HSE gives the (110) surface of YScN2 (P4/mmm) (9.5 Å film) an electron affinity of 2.58 eV.